First-principles data

PdTiO2 (R-3m) by r²SCAN+U → volume 12.2 Å³/atom
Cu2O(NO3)F (Fdd2, orthorhombic) by r²SCAN+rVV10 → volume 10.9 Å³/atom
Cu2RhTiO6 (Cccm, orthorhombic) by DFT (r2SCAN) → volume 10.4 Å³/atom
Zn3WO5 (P3) by DFT (r2SCAN) → volume 11.5 Å³/atom